Simulation summary

| crystal | symmetry | system | method | remark | result |
|---|---|---|---|---|---|
| SiO2 on fully relaxed (001) Si0.5Ge0.5 | - | O atom (bonded to 2 Si at 1.61 to 1.69 Å with an angle of 117°; 3.0 Å from the defect's centre; 0.4 Å into the amorphous SiO2 from the interface) at a Ge dangling bond (backed by two Si and one Ge) (charge -1; 1.0 Å into the Si0.5Ge0.5 from the interface) in a stack | HSE06 ΔSCF | atoms' shifts narrowly missed their lab check; one small model of the interface; the alloy is an ordered stand-in | core-level shift (CLS) of O 1s from its mean binding energy inside the pristine (defect-free) amorphous SiO2 -1.92 eV |
| ZrHfO4 | Pc, No. 7 | point defect Ga_Hf, polar orthorhombic phase, Hf and Zr in alternate (001) planes, charge -1, atom: O with 1 Hf at 2.03 Å and 2 Zr at 2.03 to 2.14 Å, 2.7 Å from the defect | r2SCAN ΔSCF | such values missed their lab check | O 1s binding energy shift with respect to the corresponding site in the pristine bulk -0.63 eV; O 1s core-level shift with respect to the site-averaged pristine bulk value -0.41 eV; initial-state term of ΔE_B(O 1s) (defective minus perfect crystal, same site) -0.63 eV; core-hole screening component of the oxygen 1s XPS chemical shift vs. the same crystallographic site in the defect-free crystal 0.00 eV |
| OH/H-terminated Si(100)-(2×1) (one of each per dimer, all OH on the same side of the dimer row) | - | O atom (in C3H7O; bonded to C, and to Si of the surface) of reacted acetone (turned into C3H7O (with H from the slab, on Si)), coverage 0.85 × 10¹⁴ cm⁻² | PBEsol ΔSCF on r2SCAN+rVV10 geometries | not checked against measurements; other products may be lower | core-level O 1s binding-energy shift (relative to O bonded to C in gaseous acetone) -2.00 eV |
| bare W(110) | - | O atom (bonded to Ru) of intact adsorbed RuO4, coverage 0.88 per nm² | RPBE ΔSCF on r2SCAN+rVV10 geometries | not checked against measurements; partly dissociated, with a bond stretched by over 18%; at best metastable, as a reacted form is lower; a charge-transfer final state, so the main line may lie higher | BE(O 1s) + Φ(adsorbate-free surface) − BE(O 1s, O bonded to Ru in RuO4 gas) -4.41 eV |